{"formula": "IGZO (InGaZnO4)", "sg": "P2/m", "case": "Li_Zn–Si_Ga pair, Ga and Zn ordered in rows, charge 0, atom: O with 1 Si at 1.64 Å, 1 Ga at 1.95 Å and 1 Li at 2.19 Å, 1.6 Å from the defect", "xc": "r2SCAN ΔSCF", "remark": "such values missed their lab check", "O 1s BE shift referenced to the same crystallographic site in the pristine host [eV]": 0.39, "ΔE_B(O 1s) relative to the perfect-crystal O site average [eV]": 0.65, "initial-state component of the oxygen 1s XPS chemical shift, referenced to the same crystallographic site in the defect-free host [eV]": -0.08, "final-state term of the O 1s CLS (referenced to the equivalent site in the defect-free bulk) [eV]": 0.47}
{"formula": "amorphous SiO2 with 4.1 OH/nm²", "case": "tetrakis(dimethylamido)hafnium adsorbed on a full inhibitor layer of bis(dimethylamino)dimethylsilane (bound by SiMe2(NMe2)2 + H* → SiC4H12N* + C2H7N; 2.1 per nm²), 1.45 nm² periodic slab, gas held at 10 Pa", "xc": "transition-state theory on optB88-vdW//r2SCAN+rVV10", "remark": "not checked against measurements; one patch of a glass that a learned potential made; the slab has a lower form; with estimated vibrations", "log10 of the equilibrium site occupancy (fraction of sites) by the intact molecule at 250 °C, neglecting reactions": -6.5}
{"formula": "polar orthorhombic (Pca21) Hf0.5Zr0.5O2 with La on 6.25% of the cation sites and compensating vacancies on 1.56% of the O sites", "case": "(111) film at +1% biaxial strain, one quasi-random Hf15Zr15La2O63 cell, uniform polarization reversal with the polar and spacer layers swapping roles", "xc": "r2SCAN+rVV10", "anion switching displacement relative to the cations (mean) [Å]": 0.489, "Z* of an anion averaged over its travel [e]": -1.95}
{"formula": "the bcc Mo(110) / 2 atomic planes of bcc Ta(110) / bcc Mo(110) junction", "case": "listed from the bottom up, strained by up to 3.1%, close-packed rows parallel", "xc": "r2SCAN + Landauer transport", "remark": "this method missed its lab check on sharp joins of pure metals; an idealized interface", "specific resistance (resistance × area) [fΩ m²]": 0.779, "average electron reflection coefficient [%]": 46.8, "Landauer conductance per unit cross-sectional area [×10¹⁵ S/m²]": 0.6000}
{"formula": "amorphous InGaZnO_x (In/Ga/Zn molar ratio 1/4/1)", "case": "In atom (bonded to 6 O; to 5 O without the defect; 2.92 Å from the defect) at interstitial H (charge -1; as a hydroxyl; nearest metals Ga at 2.4 Å, Ga at 2.5 Å, In at 2.6 Å, Ga at 2.7 Å and In at 2.9 Å)", "xc": "DFT (r2SCAN)", "remark": "not checked against measurements; a learned potential made the glass; metals trap two of the electrons, and in HSE06 such forms are almost never as stable as charge +1; includes a lasting rearrangement of the glass; without the cell's charged background, about 0.2 eV higher per unit of positive charge; with the core hole its sign may differ", "initial-state indium 1s core-electron binding energy minus its mean value in the film without defects [eV]": -0.19, "defect-induced initial-state shift in the In 1s binding energy of the same atom [eV]": 0.07}
{"formula": "diamond cubic silicon", "case": "Al_Si–B_Si pair, charge -1, spin 1/2, about C3v symmetry, nucleus: Si with 1 B at 2.04 Å and 3 Si at 2.39 to 2.40 Å, 2.04 Å from the atom with the most spin, mean of 3 alike", "xc": "DD-PBE0 on HSE06 geometries", "remark": "probably depends on the cell's size", "integrated spin magnetization in the atom's Voronoi volume [electrons]": 0.015}
{"formula": "fluorinated wurtzite ZnO(0001), with 5.6 bridging F per nm², after replacing 2.8 O per nm² by 2 F each", "case": "1.08 nm² cell", "xc": "r2SCAN+rVV10", "remark": "a rebuilt layer, which a real surface needn't reach; the polar slab has an unscreened field", "number of back bonds broken in the simulation cell": 2}
{"formula": "amorphous Al2O3 with 7.2 OH groups/nm²", "case": "Hf atom (bonded to 4 F, and to 3 O of the surface) of intact adsorbed HfF4, at a coverage of 0.90/nm²", "xc": "PBEsol ΔSCF on r2SCAN+rVV10 geometries", "remark": "its lab check passed, but had no case like this; one small patch, and a learned potential made the glass; the surface is metastable, as it has a lower form; its calibration, in a metal, may not carry over; a bond of the surface opens; less sure for a transition metal in a compound", "Hf 4f7/2 binding energy (referenced to the vacuum level of the adsorbate-free surface, calibrated to one measured line) [eV]": 21.65}
{"formula": "(0001)-oriented wurtzite AlN between short-circuited (110)-oriented CoSi2 electrodes", "case": "monodomain film of 8 cation layers, CoSi2 in the fluorite structure strained to match it, abrupt interfaces", "xc": "PBEsol on r2SCAN+rVV10 geometries", "remark": "the same calculation in HSE06 missed its lab check", "n-type Schottky barrier with polarisation pointing away from the interface [eV]": 1.36, "Schottky barrier for electrons Φ_Bn (P toward the contact) [eV]": 2.38, "φ_Bp at the interface where P points from the electrode into the film [eV]": 2.89, "p-type SBH (polarization into the interface) [eV]": 1.87}
{"formula": "Mg2Hg", "sg": "Pnma", "case": "r2SCAN structure, axes b < a < c", "xc": "DFT (r2SCAN)", "G/A (ballistic) across (001) [×10¹⁵ S/m²]": 0.593, "G/A (ballistic) across (100) [×10¹⁵ S/m²]": 0.583, "G/A (ballistic) across (010) [×10¹⁵ S/m²]": 0.556, "G/A (ballistic) across (110) [×10¹⁵ S/m²]": 0.606, "G/A (ballistic) across (101) [×10¹⁵ S/m²]": 0.580, "G/A (ballistic) across (011) [×10¹⁵ S/m²]": 0.584}
{"formula": "F at the Ru(0001)/TiN(111) coincidence interface with Ti-terminated TiN", "case": "one impurity atom per 1.01 nm², near-coincidence match of 16:13 surface cells, in-plane rotation 13.9°, misfit accommodated by straining TiN 0.3% and 0.3%", "xc": "DFT (r2SCAN)", "remark": "not checked against measurements; an idealized interface, with no sites tried inside the TiN; the conductor would break within itself first", "ΔE_seg (free surface) for a solute moving from a bulk Ru substitutional site onto the TiN fracture surface, negative if bound [eV]": -7.30}
{"formula": "Bi_4 cluster adsorbed on Ti(0001)", "case": "putative global minimum, unreacted with the surface", "xc": "DFT-PBEsol", "remark": "the same calculation in r2SCAN+rVV10 missed its lab check; the program warned about an electronic state; the slab's magnetism may be an artefact", "cluster binding energy per atom vs. separated adatoms on the surface (positive = bound) [eV]": 0.05, "dissociation energy for loss of one atom as an isolated adatom [eV]": -0.04, "per-atom atomization energy of the supported cluster, to free atoms and the bare surface [eV]": 4.53, "energy to split into supported clusters of 2 and 2 atoms [eV]": 0.01}
{"formula": "polar orthorhombic HfO2 (space group 29) with cation-site Ca at 6.25% and compensating O vacancies on 3.12% of the O sublattice", "case": "(111) film, -2% biaxial strain, Hf30Ca2O62 SQS cell, single domain, axis 1 = long axis, axis 3 ∥ P (fluorite reference)", "xc": "r2SCAN+rVV10", "remark": "not checked against measurements", "C44 [GPa]": 93, "C55 [GPa]": 88, "C66 [GPa]": 123}
{"formula": "amorphous In-Zn mixed oxide with a molar In-to-Zn ratio of 1:3", "case": "10 O atoms (those within 4 Å of the defect) at interstitial H (charge -1; as H on metal; nearest metals Zn at 1.6 Å, Zn at 1.7 Å, In at 2.7 Å, Zn at 2.7 Å and In at 2.8 Å)", "xc": "DFT (r2SCAN)", "remark": "not checked against measurements; a learned potential made the glass; usually not the lowest form at this charge; without the cell's charged background, about 0.2 eV higher per unit of positive charge", "average initial-state O 1s BE shift vs. the same atoms in the defect-free cell [eV]": -0.12}
{"formula": "β-Si3N4(0001) with 6.0 NH2 and 6.0 NH per nm², after adsorbing 4.0 HCl per nm²", "case": "1.50 nm² cell", "xc": "r2SCAN+rVV10", "remark": "from a provisional projection", "average ICOHP of the H-N bonds for added H coordinated to 1 N [eV]": -8.43, "mean H-N bond order (ICOBI) for added H bonded to 1 N": 0.76}
{"formula": "gas-phase dissociative ionization e⁻ + SiH2(OEt)2 → SiH2(OEt) + OEt⁺ (rearranged) + 2 e⁻", "xc": "PBE0-D3(BJ)//ωB97X-D3(BJ)", "remark": "not checked against measurements", "thermochemical onset at 0 K [eV]": 11.11}
{"formula": "hydroxylated monoclinic HfO2(-111), with 2.3 terminal OH and 2.3 bridging OH per nm²", "case": "N atom (in C6H17HfN2; bonded to 2 C and Hf) of the adsorbed product of the step O-Hf(NEtMe)3* → O-HfH(NEtMe)2* + MeN=CHMe (earlier: Hf(NEtMe)4 binds at O-H and loses NEtMe as HNEtMe), coverage 0.76 per nm²", "xc": "r2SCAN ΔSCF on r2SCAN+rVV10 geometries", "remark": "not checked against measurements; the product may have lower forms", "ΔBE(N 1s) relative to N bonded to 2 C and 1 Hf in Hf(NEtMe)4(g) [eV]": -0.25, "initial-state contribution to the N 1s core-level shift relative to N bonded to 2 C and Hf in gas-phase Hf(NEtMe)4 [eV]": 0.55, "relaxation contribution to the N 1s chemical shift, referenced to N bonded to 2 C and one Hf in the free Hf(NEtMe)4 molecule [eV]": -0.80}
{"formula": "vacant O site in amorphous Ga–Zn oxide (Ga:Zn = 1:1)", "case": "162-atom supercell, sample 4", "xc": "HISS + transition-state theory with r2SCAN prefactors", "remark": "a learned potential made the glass; not checked against measurements; corrected for the glass's own relaxation", "log10 of the defect diffusivity in cm²/s, charge +2, 100 °C": -30.6, "log10 of the defect diffusivity in cm²/s, charge +2, 200 °C": -24.2, "log10 of the defect diffusivity in cm²/s, charge +2, 300 °C": -20.0, "log10 of the defect diffusivity in cm²/s, charge +2, 400 °C": -17.1}
{"formula": "elementary step H2* + O* ⟶ OH* + H* on O-precovered Ru(0001) at 7.9 O per nm²", "case": "slab cell with a surface area of 1.02 nm²", "xc": "RPBE//rev-vdW-DF2", "remark": "not checked against measurements", "reaction energy for separately adsorbed reactants and products [eV]": -0.17}
{"formula": "decomposition of MoN(CO)2* to Mo(CO)2* + N* on the Mo/N-terminated (001) surface of β-Mo2N", "xc": "harmonic transition-state theory on rev-vdW-DF2", "remark": "this method missed its lab check on barriers; the surface itself rearranges; the barrier may be far too high, as the path may not begin at the reactant's lowest pose", "log10(k_rev/s⁻¹) at 300 °C, per site at unit coverages": 0.9}
{"formula": "SiI2OH* dissociation to SiI2* + OH* on Mo3Si(110)-Si", "xc": "harmonic transition-state theory on rev-vdW-DF2", "remark": "this method missed its lab check on barriers", "log10 of the rate constant of the forward reaction in s⁻¹ at 200 °C": 1.7, "log10 of the rate constant of the forward reaction in s⁻¹ at 300 °C": 3.6, "log10 of the rate constant of the forward reaction in s⁻¹ at 400 °C": 4.9, "log10(k_rev/s⁻¹) at 300 °C, per site at unit coverages": 6.5}
{"formula": "one Cr atom on free-standing monolayer 1H-MoS2 with two neighbouring S vacancies in the upper face", "case": "where it lands from below", "xc": "r2SCAN+rVV10", "Bader effective charge of Cr, positive for electron loss [e]": 0.96, "Hirshfeld spin population of Cr, N↑ − N↓ [μB]": 4.24, "total spin moment M_tot [μB]": 4, "shortest Cr-S distance [Å]": 2.36, "shortest Cr-Mo distance [Å]": 2.89}
{"formula": "the reaction HCOOH* + F* → HCOO* + HF* on Mo(321)", "xc": "rev-vdW-DF2", "remark": "not checked against measurements", "reaction energy for separately adsorbed reactants and products [eV]": 0.73}
{"formula": "one Mn atom on free-standing pristine monolayer 1T-TiS2", "case": "where it lands", "xc": "r2SCAN+rVV10", "remark": "the spin state depends on the k-mesh", "Hirshfeld spin population of Mn, N↑ − N↓ [μB]": 4.26, "total spin moment M_tot [μB]": 3.6}